DFT results

| Crystal | Symmetry | Theory | Result |
|---|---|---|---|
| ScGa | Cmcm | r2SCAN meta-GGA | per-axis rms displacement of Sc atoms from equilibrium at 298 K 0.086 Å; per-axis rms displacement of Ga atoms from equilibrium at 298 K 0.084 Å |
| Ba4InIrO8 | Cmmm | r2SCAN meta-GGA | per-axis rms displacement of Ba atoms from equilibrium at 298 K 0.084 Å; per-axis rms displacement of In atoms from equilibrium at 298 K 0.064 Å; per-axis rms displacement of Ir atoms from equilibrium at 298 K 0.058 Å; per-axis rms displacement of O atoms from equilibrium at 298 K 0.101 Å |
| AgZnCrF$_{6}$ | P$\bar{3}$1c | r2SCAN+U | per-axis rms displacement of Ag atoms from equilibrium at 298 K 0.126 Å; per-axis rms displacement of Zn atoms from equilibrium at 298 K 0.118 Å; per-axis rms displacement of Cr atoms from equilibrium at 298 K 0.106 Å; per-axis rms displacement of F atoms from equilibrium at 298 K 0.138 Å |
| Ca$_{3}$PbH$_{2}$ | Cmcm | r2SCAN meta-GGA | per-axis rms displacement of Ca atoms from equilibrium at 298 K 0.121 Å; per-axis rms displacement of Pb atoms from equilibrium at 298 K 0.113 Å; per-axis rms displacement of H atoms from equilibrium at 298 K 0.154 Å |
| Lu2Ti2O7 | C2/m | r2SCAN meta-GGA | per-axis rms displacement of Lu atoms from equilibrium at 298 K 0.076 Å; per-axis rms displacement of Ti atoms from equilibrium at 298 K 0.078 Å; per-axis rms displacement of O atoms from equilibrium at 298 K 0.102 Å |
| molybdomenite (lead selenite) | - | r2SCAN+rVV10 | per-axis rms displacement of Pb atoms from equilibrium at 298 K 0.124 Å; per-axis rms displacement of Se atoms from equilibrium at 298 K 0.101 Å; per-axis rms displacement of O atoms from equilibrium at 298 K 0.137 Å |
| Sr$_{2}$Ti$_{7}$O$_{16}$ | R$\bar{3}$ | r2SCAN meta-GGA | per-axis rms displacement of Sr atoms from equilibrium at 298 K 0.067 Å; per-axis rms displacement of Ti atoms from equilibrium at 298 K 0.070 Å; per-axis rms displacement of O atoms from equilibrium at 298 K 0.073 Å |
| CuAl$_{5}$Se$_{8}$ | C2 | r2SCAN meta-GGA | per-axis rms displacement of Cu atoms from equilibrium at 298 K 0.133 Å; per-axis rms displacement of Al atoms from equilibrium at 298 K 0.100 Å; per-axis rms displacement of Se atoms from equilibrium at 298 K 0.101 Å |
| Ni$_{2}$Ga$_{3}$ | P$\bar{3}$m1 | r2SCAN meta-GGA | per-axis rms displacement of Ni atoms from equilibrium at 298 K 0.072 Å; per-axis rms displacement of Ga atoms from equilibrium at 298 K 0.080 Å |
| wurtz-stannite Cu$_{2}$HgSiS$_{4}$ | - | r2SCAN meta-GGA | per-axis rms displacement of Cu atoms from equilibrium at 298 K 0.126 Å; per-axis rms displacement of Hg atoms from equilibrium at 298 K 0.140 Å; per-axis rms displacement of Si atoms from equilibrium at 298 K 0.086 Å; per-axis rms displacement of S atoms from equilibrium at 298 K 0.097 Å |
| BaAg$_{4}$Te$_{3}$ | P4/mmm | r2SCAN+rVV10 | per-axis rms displacement of Ag atoms from equilibrium at 298 K 0.212 Å; per-axis rms displacement of Ba atoms from equilibrium at 298 K 0.157 Å; per-axis rms displacement of Te atoms from equilibrium at 298 K 0.171 Å |
| Cr$_{2}$(PO$_{4}$)I | P2$_{1}$/c | r2SCAN+U | per-axis rms displacement of Cr atoms from equilibrium at 298 K 0.089 Å; per-axis rms displacement of P atoms from equilibrium at 298 K 0.067 Å; per-axis rms displacement of O atoms from equilibrium at 298 K 0.091 Å; per-axis rms displacement of I atoms from equilibrium at 298 K 0.114 Å |